Computed values

Ge6H14O5 [C2], at 3 GPa | optB88-vdW | mean electron effective mass 0.80 electron masses
monoclinic stannous selenide [P21/m], uniaxial ε_[100] = -3%, ε⊥ = 0 | vdW-DF-C09 (remark: doubtful: the gap is so narrow that the bands may be inverted) | mean electron effective mass 0.19 electron masses
tetragonal C6H8FNS2 [P41] | rVV10 | mean electron effective mass 4.65 electron masses
monoclinic trilithium vanadate [P2/c], uniaxially strained by -2% along [010] | r²SCAN | mean electron effective mass 3.30 electron masses